1. Lu2PdAg (P4/mmm), on the lattice of Sc2PdAg: MACE-MPA-0 (machine-learned potential) (remark: without LO-TO splitting) top optical phonon 120 cm⁻¹